DFT results

1. one Rh atom on free-standing monolayer 1H-MoSe2 with a vacancy of one Mo and three of its Se neighbours (cut from the upper face): HSE06+rVV10 on r²SCAN+rVV10 geometries (remark: the same calculation in r2SCAN+rVV10 missed its lab check) binding energy (at its deepest site, against the free atom, positive if bound) 5.99 eV, energy relative to the free atom (at the transition state for passing through) -5.40 eV, energy relative to an adatom on the pristine sheet (at its deepest site) -3.57 eV, energy relative to an adatom on the pristine sheet (at the transition state for passing through) -2.98 eV
2. boron-doped wurtzite AlN (8.33% of cation sites), (0001) film, +3% epitaxial strain, one Al44B4N48 SQS supercell: DFT-r2SCAN (remark: not checked against measurements) lattice constant a 3.157 Å, lattice constant c 4.823 Å